Calculated properties

Task: estimate the r²SCAN+rVV10 result for Ni(001) on Y2O3(110) (bixbyite structure) (remark: this method failed a lab check: a work of adhesion's change between two substrates).
Answer: work of separation 1.66 J/m², work of adhesion (at most twice the metal's surface energy) 1.66 J/m² and contact angle 115 degrees

Task: estimate the r²SCAN+rVV10 result for the tetragonal LaOCl (001)/tetragonal Bi2OS2 (001) interface, coincidence cell 2.
Answer: work of separation 0.251 J/m², shortest distance across 3.53 Å and interface dipole -0.0723 eV

Q: What does r²SCAN+rVV10 give for Fm-3m Co2MnSi(110) on Pnma CaZrO3(100)?
A: The shortest distance across is 1.88 Å and the interface dipole is 1.12 eV.

Task: estimate the r²SCAN+rVV10 with HSE06 band edges result for a rhombohedral PtCoO2 (0001)/rhombohedral Al2O3 (11-23) Schottky contact, coincidence cell 2 (remark: this method failed a lab check: a barrier's change between two metals on one substrate).
Answer: electron barrier 4.17 eV and hole barrier 4.03 eV

Task: estimate the r²SCAN+rVV10 result for P21/c HfO2(11-1) on Pa-3 RuTe2(100).
Answer: work of separation 0.394 J/m², shortest distance across 2.53 Å and interface dipole 0.109 eV

Q: What does HSE06 + SOC give for the AlxGa1−xN (x = 0.3125)–AlxGa1−xN (x = 0.125) heterointerface, (0001) orientation, at the in-plane lattice constant of GaN (remark: this method failed a lab check: barrier for holes)?
A: The hole barrier from the first layer into the second is -0.112 eV.

Q: What does r²SCAN with HSE06 band edges give for a PtRe gate electrode on amorphous SiO2 (remark: a learned potential made the glass; doubtful)?
A: The hole barrier is 4.58 eV.

Q: What does r²SCAN+rVV10 give for Fe (110) on top of Ga2O3 (010) (β-gallia structure) (remark: this method failed a lab check: a work of adhesion's change between two substrates)?
A: The work of separation is 2.68 J/m², the work of adhesion (at most twice the metal's surface energy) is 2.68 J/m² and the contact angle is 93.3 degrees.

Task: estimate the r²SCAN+rVV10 result for the tetragonal ZrO2 (100)/cubic Bi12SiO20 (110) interface.
Answer: work of separation 1.43 J/m², shortest distance across 2.13 Å and interface dipole -0.0961 eV

Q: What does r2SCAN give for a Re contact on AlGaAs2 (110)?
A: The interface energy is 1.78 J/m².

Task: estimate the r²SCAN+rVV10 result for the cubic LaZn (111)/cubic C (111) interface, coincidence cell 3.
Answer: shortest distance across 2.02 Å

Q: What does r²SCAN+rVV10 with HSE06 band edges give for a cubic ScAl3 (110)/cubic BeS (110) Schottky contact (remark: this method failed a lab check: a barrier's change between two metals on one substrate)?
A: The electron barrier is 1.36 eV and the hole barrier is 2.72 eV.

Q: What does r²SCAN+rVV10 give for the cubic BaF2 (110)/monoclinic Ba2TiO4 (10-1) interface?
A: The work of separation is 0.878 J/m², the shortest distance across is 2.58 Å and the interface dipole is -0.384 eV.

Q: What does r²SCAN+rVV10 give for the cubic SrTiO3 (100)/monoclinic TiS3 (001) interface, coincidence cell 3?
A: The shortest distance across is 3.14 Å.

Q: What does r2SCAN give for Ir on amorphous Al2O3 (remark: a learned potential made the glass)?
A: The work function of the parted electrode is 5.19 eV and the unrelaxed work of separation is 1.41 J/m².

Q: What does a dielectric-dependent hybrid + SOC give for the CaSnO3–KNbO3 heterointerface, (001) orientation, at the in-plane lattice constant of K0.5Ag0.5NbO3 (remark: this method failed a lab check: barrier for electrons)?
A: The electron barrier from the first layer into the second is -1.23 eV.

Q: What does r²SCAN+rVV10 give for the cubic MgPd (100)/cubic HfN (100) interface?
A: The work of separation is 3.40 J/m², the shortest distance across is 2.17 Å and the contact potential is 2.32 eV.

Task: estimate the r2SCAN result for a Pt3Ta gate electrode on amorphous Al2O3 (remark: a learned potential made the glass; this method failed a lab check: effective work function on HfO₂).
Answer: effective work function 4.64 eV

Task: estimate the r²SCAN+rVV10 with HSE06 band edges result for a tetragonal Nb3Si (110)/orthorhombic RuP2 (010) Schottky contact (remark: this method failed a lab check: a barrier's change between two metals on one substrate).
Answer: electron barrier -0.0442 eV and hole barrier 1.09 eV

Q: What does a dielectric-dependent hybrid + SOC give for AgTaO3/CaSnO3 on GdScO3(001) (remark: this method failed a lab check: barrier for electrons)?
A: The electron barrier from the first layer into the second is 0.352 eV.

Q: What does r²SCAN with HSE06 band edges give for a ScSi contact on Cd2SeTe (001) (remark: this method failed a lab check: a barrier's change between two contacts on one III–V crystal; this method failed a lab check: a barrier's change between two nitrides or other such compounds on Si or Ge)?
A: The electron barrier is -0.201 eV and the hole barrier is 1.30 eV.

Task: estimate the r²SCAN+rVV10 result for I4/mmm ZrH2(101) on C2/m GaTe(20-1).
Answer: shortest distance across 2.64 Å and interface dipole -0.0971 eV

Task: estimate the r²SCAN+rVV10 result for the cubic NdMg2 (111)/cubic BAs (111)B interface, coincidence cell 2.
Answer: shortest distance across 2.14 Å and interface dipole -1.46 eV

Q: What does r²SCAN with HSE06 band edges give for a Zr contact on Si (100)?
A: The electron barrier is -0.0223 eV and the hole barrier is 1.14 eV.
Experiment gives Zr on Si a Schottky barrier for electrons of 0.55 eV (n-type Si, contact is silicide formed by reaction of the metal) and a Schottky barrier for holes of 0.55 eV ((111) face, p-type, polycrystalline contact, photoresponse).

Q: What does r²SCAN+rVV10 with HSE06 band edges give for a rhombohedral AlF3 (11-20)/monoclinic HfO2 (10-1) stack?
A: The valence offset (film less substrate) is -4.31 eV and the conduction offset (film less substrate) is 0.771 eV.

Task: estimate the r²SCAN+rVV10 result for the cubic Ag (111)/hexagonal BN (0001) interface (remark: this method failed a lab check: work of separation).
Answer: work of separation 0.460 J/m²

Task: estimate the r²SCAN+rVV10 result for the tetragonal La2BiO2 (101)/hexagonal Li3N (11-20) interface.
Answer: shortest distance across 1.86 Å and interface dipole 0.496 eV

Task: estimate the r²SCAN+rVV10 with HSE06 band edges result for a tetragonal CaZnF4 (001)/cubic Si (100) stack.
Answer: valence offset (film less substrate) -5.72 eV and conduction offset (film less substrate) 0.990 eV

Task: estimate the r²SCAN+rVV10 result for the tetragonal HfSiO4 (101)/cubic CdTe (110) interface.
Answer: work of separation 0.444 J/m², shortest distance across 2.37 Å and interface dipole -0.358 eV

Task: estimate the PBEsol result for Hf9CdSn2 in P4/mmm.
Answer: formation energy -0.22 eV/atom

Q: What does r²SCAN+rVV10 give for the cubic KMgF3 (100)/cubic PbTiO3 (100) interface?
A: The work of separation is 1.63 J/m², the shortest distance across is 2.08 Å and the interface dipole is -2.02 eV.

Q: What does r2SCAN give for α-tungsten monoboride?
A: The net magnetic moment is 0.00 μB/atom.